Task: estimate the PET-OMat-S (machine-learned potential) result for Fe2Mn3Ni (C2/m) (remark: not the ground state).
Answer: lowest optical phonon at the zone centre (negative if imaginary) 159.1 cm⁻¹

Task: estimate the r²SCAN result for MoPd3 (Pmm2).
Answer: lattice constant a 2.737 Å, lattice constant b 4.488 Å, lattice constant c 4.851 Å, density 11.57 g/cm³ and mean distance to the nearest neighbour 2.698 Å

As measured, unstrained SiO2 (hexagonal, P3121) has a band gap of 8.9 eV (direct).
Task: estimate the TPSSh result for SiO2 (silicon dioxide) (P6_322) (applied [11-20]–[1-100] shear of +1.12%).
Answer: theoretical band gap 6.82 eV

Q: What does PET-OMAD-S (machine-learned potential) give for Pb2Ge3C (Cm)?
A: The lowest optical phonon at the zone centre (negative if imaginary) is 37.14 cm⁻¹.

Task: estimate the MACE-MPA-0 (machine-learned potential) result for MgMo4AlC2 (P-6m2).
Answer: formation energy -0.07 eV/atom

Task: estimate the HSE result for Ga2Al2As3Sb (Fmm2).
Answer: hole mass (harmonic mean over directions) 0.181 m_e

Task: estimate the HSE result for ZrAgAu (I4mm) (in the TiAgAu lattice).
Answer: lowest optical phonon at the zone centre (negative if imaginary) 141.9 cm⁻¹

Task: estimate the r2SCAN+D3(BJ) result for Nb4S3Se5 (P3m1).
Answer: volume 21.3 Å³/atom

Q: What does r²SCAN give for Ti2GaC (R3m)?
A: The formation energy is -0.85 eV/atom.

Q: What does optB86b-vdW give for Ga4BSb5 (R3m) (remark: doubtful: it includes the strain energy of another functional's geometry)?
A: The formation energy is 0.08 eV/atom.

Q: What does r2SCAN+D3(BJ) give for Mo3S3Se2Te (Cm) (-1.5% biaxial strain in the (001) plane)?
A: The volume is 19.7 Å³/atom.

Q: What does r2SCAN+D3(BJ) give for InGaSTe (P-3m1) (-1.5% equibiaxial strain in (0001))?
A: The lattice constant a is 3.892 Å, the lattice constant c is 16.80 Å, the density is 5.190 g/cm³, the mean distance to the nearest neighbour is 2.557 Å, the shortest distance from In to its first shell of neighbours is 2.606 Å and the longest distance from In to its first shell of neighbours is 2.760 Å.

Q: What does LDA give for ZrSn3Se8 (P2/m) (remark: doubtful: it includes the strain energy of another functional's geometry)?
A: The formation energy is -0.54 eV/atom.

Q: What does HSE12+SOC give for HfIrCu (Cmcm) (+0.8% biaxial strain in the (010) plane)?
A: The density of states within about 0.2 eV of the Fermi level is 0.375 states/eV per atom, the energy relative to the unstrained cell is 1.676 meV/atom and the mean in-plane stress, positive in tension is 2.128 GPa.

Task: estimate the BEEF-vdW result for Hg2SeTe (Pmm2).
Answer: volume 35.1 Å³/atom

Q: What does vdW-DF2 give for Ca2HgZnS4 (R3m)?
A: The hole mass (harmonic mean over directions) is 0.438 m_e.